At the r2SCAN+rVV10 level, a single Rh adatom on Rh(111) at an O coverage of 0.25 ML (remark: this method missed its lab check on metal adatoms; the slab's magnetism may be an artefact; the added element's arrangement is assumed) shows an adsorption energy relative to the free atom (negative = bound) of -4.083 eV.

At the harmonic transition-state theory on rev-vdW-DF2 level, the WCl6* + SiI3* → WCl5* + SiClI3* step on the (112) surface of tetragonal WSi2 with Si termination (remark: this method missed its lab check on barriers; only an estimate, as no saddle converged; further bonds break past the saddle) shows a log10 of the forward rate constant in s⁻¹ at 200 °C, per site at unit coverages of 0.1, a log10 of the forward rate constant in s⁻¹ at 300 °C, per site at unit coverages of 2.2 and a log10 of the forward rate constant in s⁻¹ at 400 °C, per site at unit coverages of 3.7.

At the B2GP-PLYP-D3(BJ)//ωB97X-D3(BJ) level, the gas-phase dissociative ionization e⁻ + HfCl3(SMe) → HfCl3 + SMe⁺ + 2 e⁻ (remark: not checked against measurements) shows an E_th (thermochemical, 0 K) of 13.09 eV.

According to r2SCAN+rVV10, a freestanding (010)-oriented monoclinic HfO2 (P21/c) thin film with a thickness of 2 cation layers (adsorbate-free) (remark: not checked against measurements; it may have no barrier to the lower form; only metastable) has a surface stress along the 5.09 Å cell edge (tensile positive) of -5.06 N/m, a surface stress perpendicular to the 5.09 Å cell edge (tensile positive) of -0.05 N/m and a magnitude of the surface stress f_xy (x along the 5.09 Å cell edge) of 1.02 N/m.

At the HSE06 on r2SCAN geometries level, an O atom (bonded to 1 In and 2 Ga; 3.86 Å from the defect) at an O vacancy (charge +2; the missing O was bonded to 1 In and 2 Ga; nearest metals Ga at 2.1 Å, In at 2.2 Å, Ga at 2.4 Å, Zn at 3.0 Å and Ga at 3.0 Å) in InGaZnO4 (amorphous, quench rate = 270 K/ps) (remark: such values missed their lab check; a learned potential made the glass; includes a lasting rearrangement of the glass) shows a ¹⁷O NMR quadrupolar coupling parameter C_Q of 4.96 MHz.

At the rev-vdW-DF2 level, the band of the rock of CH3 bonded to C (mixed with the C-C stretch of CH2 bonded to C and Si; skeletal bend at Si bonded to C, two Cl and N; the higher in wavenumber of 2 such; one mode per cell) at the reacting site after the step N-H* + Si(nPr)Cl3 → N-Si(nPr)Cl2* + HCl on β-Si3N4(0001) with 6.0 NH2 and 6.0 NH per nm² (1.5 nm² cell) (remark: not checked against measurements; the product may have lower forms) shows an infrared intensity per cell for polarization perpendicular to the surface of 0.0 km/mol.

According to DFT-PBEsol, boron-doped wurtzite Ga0.75Sc0.25N (16.7% of cation sites) (unstressed, one Ga28Sc12B8N48 SQS, uniform polarity inversion across the flat-layer hexagonal state) (remark: not checked against measurements) has an energy barrier for polarization reversal of 237.2 meV per formula unit and a ΔE between final and initial polarization states, E_final − E_initial, with dopants kept on their original sites of -12.5 meV per formula unit.

At the scalar-relativistic CCSD(T) level, a pair of neutral Be and Zn atoms in vacuum (pair energy minus the sum of the isolated-atom energies, lowest state found) (remark: not checked against measurements; less sure, as one determinant describes the pair poorly) shows an interaction potential at an internuclear distance of 2.2 Å of 0.464 eV.

According to LAK on r2SCAN geometries, an O atom (bonded to 3 Ga; 3.31 Å from the defect) at an O vacancy holding one H (charge +1; as H on metal; the missing O was bonded to 2 Ga and 1 Zn; nearest metals Ga at 1.7 Å, Zn at 1.9 Å, Ga at 2.1 Å, Ga at 2.9 Å and In at 3.5 Å) in amorphous In-Ga-Zn-O (In:Ga:Zn = 1:3:2) (remark: such values missed their lab check; a learned potential made the glass) has a ¹⁷O NMR quadrupolar coupling parameter C_Q of 5.83 MHz.

According to B2GP-PLYP-D3(BJ)//ωB97X-D3(BJ), electron-impact dissociative attachment of CH2FCHF gas forming C2H3F and F⁻ (parent molecule: 1,2-difluoroethyl radical) (remark: not checked against measurements) has an E_th (thermochemical, 0 K) of -1.42 eV.

At the r2SCAN+rVV10 level, the reaction Si-O + H2O → Si-OH + H-O of one molecule with one Si-O bond in compacted amorphous SiO2 (scission of one 1.64 Å bond chosen for its low-energy product, with 4 O around the attacked silicon and 2 Si subtending 123° at the leaving oxygen) (remark: not checked against measurements; the glass is a bond-switching model) shows an energy of the pre-reaction complex relative to the gas-phase molecule and the bare glass of -0.08 eV.

According to r2SCAN+rVV10, the removal of one surface atom as NH3(g) on AlN(10-10), with one NH2 on each top Al and one H on each top N, after adsorbing 2.2 HF per nm² (surface area of 0.93 nm² per cell) (remark: not checked against measurements; an upper bound) has a minimum removal energy over the sites sampled, any ligands coming from the surface of 2.79 eV.

At the PBE0-D3(BJ)//ωB97X-D3(BJ) level, gaseous SiF3(OSiH3) (name: trifluoro(siloxy)silane) (remark: not checked against measurements; the ion is at best metastable) shows an adiabatic electron affinity of -0.37 eV and a VDE of the anion of 2.19 eV.

According to PBEsol on HSE06 geometries, Sn on Zn's site in wurtzite ZnO [P63mc] (charge +1, spin 1/2, about C3v symmetry, nucleus: O with 4 Zn at 1.96 to 1.99 Å, 3.79 Å from the atom with the most spin, mean of 9 alike) (remark: probably depends on the cell's size) has a ¹⁷O hyperfine coupling (A_xx + A_yy + A_zz)/3 of -16.2 MHz, a uniaxial hyperfine constant b of the oxygen-17 nucleus (A∥ = a + 2b) of -0.68 MHz, a nuclear quadrupole coupling constant of ¹⁷O of -0.35 MHz and an atomic spin population (Voronoi partitioning) of 0.009 electrons.

According to rev-vdW-DF2//r2SCAN+rVV10, copper (100) surface, bare before adsorption, with 7.9 × 10¹⁴ Br atoms/cm² adsorbed (surface area of 1.01 nm² per cell) (remark: r2SCAN+rVV10 missed its lab check on level shifts) has an electronic work function of 5.13 eV and a work function change relative to the unmodified surface of 0.37 eV.

At the detailed balance with unit sticking on rev-vdW-DF2 level, CHCNH2 on the mixed nickel/silicon-terminated NiSi (111) surface (remark: this method missed its lab check on binding energies) shows a common logarithm of the desorption rate coefficient k_des in s⁻¹ at 200 °C of -14.8, a common logarithm of the desorption rate coefficient k_des in s⁻¹ at 300 °C of -9.0 and a common logarithm of the desorption rate coefficient k_des in s⁻¹ at 400 °C of -5.0.